First-principles data

PdAu₆Al [I4/mmm] by LDA (VWN) -> DOS within ~0.2 eV of E_F 0.303 states/eV per atom
Nb₈Cr [I4/mmm] by HSE06 -> DOS within ~0.2 eV of E_F 1.069 states/eV per atom
Ca₂Co₂N₃ [C2/m] by r2SCAN -> DOS within ~0.2 eV of E_F 0.684 states/eV per atom, spin polarisation of the electronic states near the Fermi level -7.95 %, maximum spin magnetic moment on a single atom 1.328 Bohr magnetons
CrTiH5 [Immm] by r2SCAN+rVV10 -> DOS within ~0.2 eV of E_F 0.236 states/eV per atom, maximum spin magnetic moment on a single atom 2.615 Bohr magnetons
NiIr₂Se₄ [C2/m] by r2SCAN+rVV10 -> DOS within ~0.2 eV of E_F 0.717 states/eV per atom
Pd₃In [Pm3̄m] by SCAN+rVV10 -> DOS within ~0.2 eV of E_F 0.765 states/eV per atom, Fermi-surface average of v_F 3.745 10⁵ m/s
Sr₂Zn₃Al₅ [P4̄m2], +1.5% biaxial strain parallel to (110) by r2SCAN (remark: doubtful) -> DOS within ~0.2 eV of E_F 0.337 states/eV per atom
Hf₃Co₂Li₃ [P6̄2m] by AM05 -> DOS within ~0.2 eV of E_F 0.787 states/eV per atom
Ir₂Ni [P3̄m1], +1.5% biaxial strain parallel to (112̄0) by r2SCAN+rVV10 -> DOS within ~0.2 eV of E_F 1.210 states/eV per atom, Fermi-surface average of v_F 4.159 10⁵ m/s, energy relative to the unstrained structure 11.94 meV/atom, average in-plane normal stress (+ tensile, − compressive) 9.556 GPa
Au₄Cu₃ [I4/mmm] by r2SCAN -> DOS within ~0.2 eV of E_F 0.283 states/eV per atom
ScAuSn [P6̄m2] by WC -> DOS within ~0.2 eV of E_F 0.518 states/eV per atom, Fermi-surface average of v_F 4.948 10⁵ m/s
MnRhNiZn [Pmmm] by r2SCAN -> DOS within ~0.2 eV of E_F 0.359 states/eV per atom, spin polarisation of the electronic states near the Fermi level -11.21 %, maximum spin magnetic moment on a single atom 3.867 Bohr magnetons, local orbital moment on the most magnetic species 0.008 Bohr magnetons
Pt5Cu [Cmmm] by vdW-DF2 -> DOS within ~0.2 eV of E_F 1.012 states/eV per atom
MnB [Cmcm], +1.6% biaxial strain in the (010) plane by LDA -> DOS within ~0.2 eV of E_F 0.456 states/eV per atom, Fermi-surface average of v_F 2.977 10⁵ m/s, spin polarisation of the electronic states near the Fermi level 3.97 %
Zr₂GaB [R3̄m], +0.5% biaxial strain parallel to (112̄0) by r2SCAN+SOC -> DOS within ~0.2 eV of E_F 0.441 states/eV per atom, Fermi-surface average of v_F 4.904 10⁵ m/s, energy relative to the unstrained structure 0.605 meV/atom, average in-plane normal stress (+ tensile, − compressive) 1.068 GPa
TiV₂NiSi₂ [R3̄m], -4.5% (0001) biaxial strain, out-of-plane dimension fixed by r2SCAN (remark: doubtful: the average over energy may be far from the value at the Fermi level itself, and can even change the other way) -> DOS within ~0.2 eV of E_F 0.783 states/eV per atom